Computed values

When MoOCl₄ on Mo₃Si(110) with Si termination and an H precoverage of 14.8 per nm² (lateral cell area: 1.35 nm²) is calculated with rev-vdW-DF2 (remark: the layer rearranges into a higher form than its reference, and a lower one may exist; it may split as it lands), the net Bader charge on the adsorbate is -2.25 e, the work function change on adsorption is 0.32 eV and the highest harmonic wavenumber of the adsorbate is 627 cm-1.
When tetrakis(dimethylamino)hafnium on a pristine ZrN(100) surface (molecularly adsorbed at 0.73 per nm²) is calculated with r2SCAN+rVV10, the net Bader charge on the adsorbate is -0.46 e and the work function change on adsorption is -0.14 eV.
We ran r2SCAN+rVV10 on Ta(NtBu)(NEt2)3 adsorbed on chlorinated rutile TiO2(110), with 2.6 terminal Cl and 2.6 bridging Cl per nm² (molecularly adsorbed at 0.44 per nm²) (remark: the gap nearly closes, so it's sensitive to the cell and method) and found that its net Bader charge on the adsorbate is 0.56 e, its vacuum level shift on adsorption is -1.42 eV and its magnitude of the adsorbate's Hirshfeld spin moment is 0.56 μB.
We ran rev-vdW-DF2 on Si3H8 adsorbed on Ni-terminated δ-Ni2Si(100) (axes b < a < c) precovered with 5.7 Cl per nm² (1.05 nm² cell) (remark: an adsorbed state may be short-lived; it may split as it lands) and found that its net Bader charge on the adsorbate is 0.17 e, its work function change on adsorption is -0.45 eV and its highest harmonic wavenumber of the adsorbate is 2172 cm-1.